formula; system; functional; remark; result
bare monoclinic HfO2(-111); "F atom (bonded to Cl, and to Hf of the surface; F-Cl 1.85 Å, F-surface Hf 2.29 Å) of intact adsorbed ClF3, coverage 0.76 per nm²"; HSE06 ΔSCF on r2SCAN+rVV10 geometries; "not checked against measurements; at best metastable, as a reacted form is lower; less sure, as electrons probably drifted into a level that the hole pulls down"; core-level F 1s binding-energy shift (relative to F bonded to Cl in gaseous ClF3, 1.71 Å from its heavy neighbour) -1.80 eV
clean GaN(10-10) slab; "F atom (in F5W; bonded to W; F-W 1.88 Å) of the adsorbed product of the step WF6 → WF5* + F*, surface concentration Γ = 1.01 nm⁻²"; PBEsol ΔSCF on r2SCAN+rVV10 geometries; "not checked against measurements; the product may have lower forms; less sure, as electrons probably drifted into a level that the hole pulls down"; core-level F 1s binding-energy shift (relative to F bonded to W in gaseous WF6) -3.81 eV
clean (0001) surface of hexagonal La2O3; F atom (bonded to C, and to La of the surface) of intact adsorbed hexafluoroacetylacetone (enol), surface concentration Γ = 0.83 nm⁻²; HSE06 ΔSCF on r2SCAN+rVV10 geometries; "not checked against measurements; a little less sure, as it converged slowly"; core-level F 1s binding-energy shift (relative to F bonded to C in gaseous Hhfac, a mean over 3 such atoms) -1.73 eV